Calculated properties

PET-OMat-S (machine-learned potential) predicts that a neutral Zn vacancy defect in Co4ScZn [F-43m] (24-atom cell, μi = μi(pure element)) has a formation energy of 2.21 eV. r²SCAN+rVV10 gives Pb substituting for Ti in TiAu4 [C2/m] (1 in 6) (remark: doubtful: it includes the strain energy of another functional's geometry) a substitution energy of 2.07 eV. rVV10 predicts that the neutral S self-interstitial in S6SnTaTi [Cm] (27-atom cell, μi = μi(pure element)) has a formation energy of 1.42 eV. r²SCAN+SOC gives Si substituting for Pt in A15 Nb3Pt [Pm-3n] (1 in 8) a density of states within about 0.4 eV of the Fermi level of 0.902 states/eV per atom. SOGGA11 gives a neutral Ba vacancy defect in BaIr [R-3m] (28-atom host supercell, Ba-rich regime) (remark: doubtful: it includes the strain energy of another functional's geometry) a formation energy of 2.28 eV. HSE06+D3 gives ordered LiYI0.5Br3.5 [Cm] an energy of mixing from LiYI4 and LiYBr4 in the P2/m structure of 3.080 meV/atom. HSE06 hybrid DFT predicts that the (10-10) surface of MnSn2Y6 [P-62m] (14.0 Å thick film) has a net magnetic moment of 0.03 μB per atom. r2SCAN meta-GGA predicts that a Si-on-vanadium substitution in 211 MAX phase AlCV2 (1 of 16 replaced) has a lattice constant a of 2.881 Å, a lattice constant c of 13.14 Å, a mean distance from the doped site to its 3 nearest neighbours of 1.956 Å and a change in volume per atom of -0.090 %. r2SCAN meta-GGA gives a neutral Sn vacancy defect in H6K2O6Sn [R-3] (60-atom cell, μi = μi(pure element)) a formation energy of 8.99 eV. TASK predicts that AlZnZr2 [I4/mmm] has a density of states within about 0.2 eV of the Fermi level of 0.674 states/eV per atom and a mean Fermi velocity of 4.082 10⁵ m/s. r²SCAN+D3(BJ) gives the (10-11) surface of A-type Y2O3 [P-3m1] (5.5 Å film) an ionization potential of 2.96 eV. DFT-LDA predicts that an Ir-on-Co substitution (site 5 of 7) in Co7Ni5Pd4 [Pmm2] (14.3% Ir substitution) has a density of states within about 0.4 eV of the Fermi level of 1.299 states/eV per atom, a spin polarisation near the Fermi level of -58.23 %, a net spin moment of the cell of 15.53 μB and a largest spin moment on one atom of 1.791 μB. EAM (force field) predicts that Cu5Ni3Pt3W [Cm] (remark: doubtful: it relaxed to a cell whose proportions differ from the given one's by over 8%) has a shear modulus (Hill average) of 40.26 GPa, a Young's modulus (Hill average) of 111.5 GPa, a highest zone-centre vibration of the computed cell of 263.8 cm⁻¹, an energy of mixing from WPt6Cu5 and WNi6Cu5 in the Cmmm structure of -27.72 meV/atom, a Poisson's ratio (Hill average) of 0.385 and a longitudinal speed of sound in a polycrystal of 3.892 km/s. HSE06 hybrid DFT gives Ba2H6Mg [P-3m1] an onset of strong absorption (10 per μm) of 4.641 eV, a reflectance at 589 nm of 12.53 %, a refractive index at 589 nm of 2.096, an extinction coefficient at 589 nm of 0.000, a refractive index at 193 nm of 2.213 and an extinction coefficient at 193 nm of 1.463. MS-B86bl gives Hg substituting for In in Y5InGa2 [Fmmm] (1 in 4) a density of states within about 0.4 eV of the Fermi level of 0.944 states/eV per atom. r²SCANh gives Sr5TeSe4 [I4/mmm] a calculated band gap of 2.88 eV.